Simulation summary

Sr2Pd3AuSn4 in P-4m2, no. 115 | r2SCAN | bare intraband plasma frequency ħω_p: 4.88 eV | lowest unscreened intraband plasma energy over electric-field directions: 3.30 eV | first (lowest) plasmon energy: 11.53 eV | localized surface plasmon resonance quality factor −ε_1/ε_2 at 633 nm: 0.98 | solar absorptance of an opaque sample: 33 % | VLT (10 nm film): 42 %
Sc2MoMn in P4mm, no. 99 | r2SCAN | bare intraband plasma frequency ħω_p: 2.75 eV | lowest unscreened intraband plasma energy over electric-field directions: 1.72 eV | first (lowest) plasmon energy: 11.94 eV | localized surface plasmon resonance quality factor −ε_1/ε_2 at 633 nm: 0.04 | solar absorptance of an opaque sample: 42 % | VLT (10 nm film): 24 %
LaCu2AlSn in P4/nmm, no. 129 | r2SCAN | bare intraband plasma frequency ħω_p: 4.75 eV | lowest unscreened intraband plasma energy over electric-field directions: 4.21 eV | first (lowest) plasmon energy: 13.35 eV | localized surface plasmon resonance quality factor −ε_1/ε_2 at 633 nm: 0.01 | solar absorptance of an opaque sample: 43 % | VLT (10 nm film): 31 %
PdCu2Ga2 in C2/m, no. 12 | r2SCAN | bare intraband plasma frequency ħω_p: 7.14 eV | lowest unscreened intraband plasma energy over electric-field directions: 6.16 eV | first (lowest) plasmon energy: 15.79 eV | localized surface plasmon resonance quality factor −ε_1/ε_2 at 633 nm: 0.63 | solar absorptance of an opaque sample: 30 % | VLT (10 nm film): 29 %
WCrAl2 in P4mm, no. 99 | r2SCAN | bare intraband plasma frequency ħω_p: 4.08 eV | lowest unscreened intraband plasma energy over electric-field directions: 2.49 eV | first (lowest) plasmon energy: 19.85 eV | solar absorptance of an opaque sample: 50 % | VLT (10 nm film): 17 % | energy width ΔE of the hyperbolic window: 0.21 eV
Nb3Au in Pm-3n | r2SCAN | bare intraband plasma frequency ħω_p: 3.57 eV | localized surface plasmon resonance quality factor −ε_1/ε_2 at 633 nm: 0.23 | solar absorptance of an opaque sample: 32 % | VLT (10 nm film): 14 % | mean imaginary part of the interband dielectric function from 800 to 2500 nm: 70
TiNbCrMn in F-43m | r2SCAN | bare intraband plasma frequency ħω_p: 5.55 eV | first (lowest) plasmon energy: 10.34 eV | solar absorptance of an opaque sample: 43 % | VLT (10 nm film): 15 % | mean imaginary part of the interband dielectric function from 800 to 2500 nm: 18
CoPdSb in P4/nmm, no. 129 | r2SCAN | bare intraband plasma frequency ħω_p: 3.06 eV | lowest unscreened intraband plasma energy over electric-field directions: 2.33 eV | first (lowest) plasmon energy: 15.63 eV | localized surface plasmon resonance quality factor −ε_1/ε_2 at 633 nm: 0.18 | solar absorptance of an opaque sample: 43 % | VLT (10 nm film): 28 %